At the r²SCAN level, Cr2GaN MAX phase shows a real permittivity ε′ at 633 nm of 1.8 and an imaginary relative permittivity (2nk) at 633 nm of 22. According to r²SCAN, orthorhombic ScMn6Ga6 (Imm2, No. 44) has a partial DOS of Sc 3d states at EF per eV and Sc atom of 0.63, a partial DOS of Mn 3d states at EF per eV and Mn atom of 0.57, a partial DOS of Ga 4s states at EF per eV and Ga atom of 0.033 and a partial DOS of Ga 4p states at EF per eV and Ga atom of 0.24. According to r²SCAN+U+rVV10, monoclinic PbFeBr5 (C2/c, No. 15) has an E_form of -0.72 eV atom⁻¹. According to r²SCAN+rVV10, triclinic Sc2Se5O13 (P-1, No. 2) has an average Sc Bader charge of 2.18 e, an average Se Bader charge of 2.13 e and an average O Bader charge of -1.15 e. According to r²SCAN, NaNdO2 (I41/amd) has an average QTAIM atomic volume of Na of 8.8 Å3, an average QTAIM atomic volume of Nd of 17.2 Å3 and an average QTAIM atomic volume of O of 17.9 Å3. According to r²SCAN, tetragonal Ni9Sn2Sb (P4/mmm, No. 123) has an absorptive part of the interband relative permittivity at 3 eV of 8.6 and an absorptive part of the interband relative permittivity at 5 eV of 9.0. According to r²SCAN, orthorhombic Hf3CTe (Cmcm, No. 63) has an average Hf Bader charge of 1.31 e, an average C Bader charge of -2.31 e and an average Te Bader charge of -1.61 e. According to r²SCAN, orthorhombic Ag3SeF2 (Immm, No. 71) has an absorption cross section per unit volume of a small sphere in water from 400 to 700 nm of 21 μm²/μm³ and an absorption cross section per unit volume of a small sphere in water from 700 to 1350 nm of 5.2 μm²/μm³. At the r²SCAN+rVV10 level, rhombohedral BaLaS2 (R-3m, No. 166) shows a bulk modulus B of 65 GPa. According to r²SCAN, hexagonal TiNi4Pt (P6/mmm, No. 191) has a cell volume per atom of 12.1 Å³ per atom. According to r²SCAN+U, tetragonal EuNi2Sb2 (I4/mmm, No. 139) has an average spin moment per Eu atom including induced moments of 7.07 Bohr magnetons. According to r²SCAN, orthorhombic iron tetraphosphide (C222_1, No. 20) has a principal EFG component Vzz at the Fe site of -3.26 ×10²¹ V/m² and a (Vxx − Vyy)/Vzz at the Fe site of 0.93. At the r²SCAN level, La12Ni2Ir5 (C2/m) shows an average La Bader charge of 1.16 e, an average Ni Bader charge of -1.38 e and an average Ir Bader charge of -2.24 e. According to r²SCAN, trigonal CdScIO6 (P-31c, No. 163) has a valence-band hole effective mass within the ab plane of 2.8 m_e and a hole effective mass along the c axis of 4.3 m_e. At the r²SCAN+U level, monoclinic ErCu(TeO3)2Cl (P2_1/c, No. 14) shows an E_form of -1.82 eV atom⁻¹. At the r²SCAN level, the 193Ir Mössbauer spectrum of monoclinic NiIr3Sb8 (P2/m, No. 10) shows a ⟨δ⟩ relative to Ir metal of -0.13 mm/s. According to r²SCAN, hexagonal Lu2In (P6_3/mmc, No. 194) has a partial DOS of Lu 5d states at EF per eV and Lu atom of 1.18, a partial DOS of Lu 4f states at EF per eV and Lu atom of 0.002, a partial DOS of In 5s states at EF per eV and In atom of 0.011 and a partial DOS of In 5p states at EF per eV and In atom of 0.23. According to r²SCAN, monoclinic Cu3PdO6 (P2/m, No. 10) has a DOS at EF of 0.24 per eV per atom. According to r²SCAN+rVV10, tetragonal Sr2BiAs2 (P4/mbm, No. 127) has an elastic modulus c11 of 76.1 GPa, an elastic modulus c12 of 45.9 GPa, an elastic modulus c13 of 27.7 GPa, an elastic modulus c33 of 84.9 GPa, an elastic modulus c44 of 23.4 GPa and an elastic modulus c66 of 35.2 GPa. At the r²SCAN level, TiCrAlC (P-3m1) shows a Ti 3d orbital occupancy per atom of 2.9, a Ti 3d-band center vs. EF (occupied states) of -2.39 eV, a Cr 3d orbital occupancy per atom of 5.1, a Cr 3d-band center vs. EF (occupied states) of -2.50 eV, an Al 3p orbital occupancy per atom of 2.3 and an Al 3p-band center vs. EF (occupied states) of -3.17 eV. At the r²SCAN level, Pd2Zn (P2/m) shows a Pd 4d orbital occupancy per atom of 9.5, a Pd 4d-band center vs. EF (occupied states) of -2.70 eV, a Zn 3d orbital occupancy per atom of 10 and a Zn 3d-band center vs. EF (occupied states) of -7.12 eV. At the r²SCAN level, triclinic CaAsP2 (P-1, No. 2) shows an As 4s orbital occupancy per atom of 1.7, an As 4s-band center vs. EF (occupied states) of -11.05 eV, an As 4p orbital occupancy per atom of 3.8, an As 4p-band center vs. EF (occupied states) of -3.35 eV, a P 3p orbital occupancy per atom of 3.7 and a P 3p-band center vs. EF (occupied states) of -4.24 eV. According to r²SCAN+rVV10, C4H7NO6 (P21/c) has a computed bandgap energy of 3.71 eV. According to r²SCAN, tetragonal Fe2RhAu (P4/mmm, No. 123) has a d(log moment)/d(log volume) of 0.36 and a bulk modulus B of 188 GPa. According to r²SCAN+rVV10, monoclinic TlSr2LaS4 (P2/m, No. 10) has an electron band mass of 0.59 m_e. According to r²SCAN, rhombohedral La8O5N3 (R-3m, No. 166) has a bulk modulus B of 132 GPa. At the r²SCAN level, monoclinic Cu2ScO4 (C2/c, No. 15) shows an electron effective mass along a direction 15° from [001] of 0.88 m_e, an effective electron mass in the b direction of 1.8 m_e and an electron effective mass at 15° from the normal to the bc plane of 7.6 m_e. At the r²SCAN level, tetragonal Ba2Pt3AuSi4 (P-4m2, No. 115) shows an E_form of -0.77 eV atom⁻¹. At the r²SCAN level, monoclinic FePd3As2 (C2/m, No. 12) shows a mass density of 9.46 g cm⁻³. According to r²SCAN, monoclinic Ba2AgAl2 (C2/c, No. 15) has a real permittivity ε′ at 633 nm of -0.34 and an imaginary relative permittivity (2nk) at 633 nm of 17. At the r²SCAN level, tetragonal RhPt6Ag (P4/mmm, No. 123) shows an unscreened free-carrier plasma energy ħω_p of 5.99 eV, a minimum Drude plasma frequency over polarization directions of 5.28 eV, a plasmonic quality factor −ε1/ε2 at 633 nm of 0.85, an opaque-surface solar absorptance α_sol of 23 %, a luminous transmittance of a 10 nm thick film of 17 % and a hyperbolic window width of 0.00 eV. According to r²SCAN, Ba2Sr2Pt3 (C2/m) has a ρλ figure of merit along the worst transport axis of 72.3 ×10⁻¹⁶ Ω m².